Simulation summary

At the RPBE level, the (11-20) surface of O3-NaScO2 (R-3m) (4.7 Å film) shows a conduction band minimum below the vacuum level of 1.07 eV.
At the HSE06@PBE level, Al1 Ga1 In1 N3(11-20) (P3m1) (4.9 Å thick) shows a conduction band minimum below the vacuum level of 4.16 eV.
At the DFT-PBE level, a sheet of InGaSe2 shows a conduction band minimum below the vacuum level of 4.35 eV.
According to PW91, the (1 0 0) surface plane of scandium oxide (Sc2O3) (C2/m) (22.6 Å thick) has a conduction band minimum below the vacuum level of 2.77 eV.
At the DFT-PBE level, the (1 1 1) surface plane of cesium tin(IV) iodide (Cs2SnI6) (Fm-3m) (7.0 Å thick) shows a conduction band minimum below the vacuum level of 5.05 eV.
At the DFT-HSE06 level, a freestanding sheet of O10 Pd1 Pt1 Te4 (P-1) (1L) shows a conduction band minimum below the vacuum level of 3.53 eV.
According to DFT-PBE, Al2 Ga1 In2 P5(0 1 0) (Cm) (4.0 Å thick) has a conduction band minimum below the vacuum level of 3.66 eV.
According to DFT-PBEsol, Al2 As1 In1 N2(11-20) (P3m1) (3.5 Å thick) has a conduction band minimum below the vacuum level of 3.81 eV.
At the DFT-PBE level, a sheet of As2Se3 shows a conduction band minimum below the vacuum level of 3.77 eV.
At the PBE0@PBE level, chalcopyrite magnesium silicon nitride(1 1 0) (4.9 Å thick) shows a conduction band minimum below the vacuum level of 2.30 eV.
At the DFT-PBE level, the (100) surface of TiSiO4 (Pmn21) (7.0 Å film) shows a conduction band minimum below the vacuum level of 4.42 eV.
At the HSE06@PBE level, a freestanding sheet of S1 Se1 Sn1 (P3m1) (number of layers: 4) (remark: doubtful) shows a conduction band minimum below the vacuum level of 5.40 eV.